Calculated properties

## rhombohedral AlGa$_{2}$InO$_{6}$ (R3, no. 146)
HSE06@PBE results
calculated minimum vertical band gap: 4.556 eV